compound & case & theory & remark & result \\
\hline
Si-doped monoclinic HfO$_2$ (space group P21/c), 6.25% of cation sites, with the dopants filling adjacent cation planes one after another normal to the b axis of the polar phase & variable-cell relaxation to zero stress, Hf$_{30}$Si$_2$O$_{64}$ supercell & DFT (PBEsol) & - & mean static permittivity (at fixed strain) 17.7; lowest principal static permittivity (at fixed strain) 14.9; middle principal static permittivity (at fixed strain) 17.9; highest principal static permittivity (at fixed strain) 20.3 \\
cadmium-doped tetragonal Hf$_{0.5}$Zr$_{0.5}$O$_2$ (space group P42/nmc) with Cd on 3.12% of its cation sites and compensating vacancies on 1.56% of its O sites & zero external stress, random alloy modelled by one Zr$_{16}$Hf$_{15}$CdO$_{63}$ SQS & DFT-LDA & the same calculation in r2SCAN+rVV10 missed its lab check & mean static permittivity (at fixed strain) 45.2; lowest principal static permittivity (at fixed strain) 20.4; middle principal static permittivity (at fixed strain) 53.6; highest principal static permittivity (at fixed strain) 61.5 \\
tetragonal (P42/nmc) ZrO2 with N on 3.12% of the anion sites and H on 3.12% of the anion sites & variable-cell relaxation to zero stress, Zr$_{32}$O$_{60}$N$_2$H$_2$ supercell & DFT-LDA & the same calculation in r2SCAN+rVV10 missed its lab check & mean static permittivity (at fixed strain) 38.7; lowest principal static permittivity (at fixed strain) 21.9; middle principal static permittivity (at fixed strain) 46.5; highest principal static permittivity (at fixed strain) 47.6 \\
gadolinium-doped tetragonal ZrO$_2$ (space group P42/nmc) with Gd on 12.5% of its cation sites and compensating vacancies on 3.12% of its O sites & ε$_{xx}$ = ε$_{yy}$ = +2% referred to the polar phase's (111) plane, this phase's own lowest-energy orientation, one SQS realization, Zr$_{28}$Gd$_4$O$_{62}$ & r2SCAN meta-GGA & the same calculation in r2SCAN+rVV10 missed its lab check; the tetragonal cell is distorted, and is tetragonal only on average & mean static permittivity (at fixed strain) 34.1; static permittivity normal to the film (at fixed strain, with its fourfold axis at about 55° to the film's normal) 26.5; lowest principal static permittivity (at fixed strain) 24.1; middle principal static permittivity (at fixed strain) 32.7; highest principal static permittivity (at fixed strain) 45.5 \\